DFT results

## Fr2SnI4, (100) film, about 9 Å thick (on the ordered crystal's own axes)
GGA-PBEsol results
CBM depth below vacuum: 3.44 eV

## Pb3ZnSTe3 (Amm2), (110) surface, 10.3 Å film
HSEsol results
CBM depth below vacuum: 3.54 eV

## Cs2ZnSnTe4(1 0 0) (I-42m), 13.5-Å-thick slab
DFT-LDA results
CBM depth below vacuum: 4.18 eV

## Cs2TlSb(0 1 0) (P2_1/m), 4.7-Å-thick slab
MS0 results
CBM depth below vacuum: 1.58 eV

## ordered Hg0.5Zn0.5S(0 1 0) (Pna2_1), 7.9-Å-thick slab
r2SCAN+SOC results
CBM depth below vacuum: 4.21 eV

## WSSe (Pmma), two-dimensional crystal, 4 ML
TASK results
CBM depth below vacuum: 3.65 eV

## barium magnesium fluoride (BaMgF4) (Cmc2_1), (0 1 0) surface plane, 7.3-Å-thick slab
GGA-PBEsol results
CBM depth below vacuum: 1.54 eV

## ScAgP2Se6, Te substituting for Se in a sheet, 1 in 18
GGA-PBEsol results
CBM depth below vacuum: 4.05 eV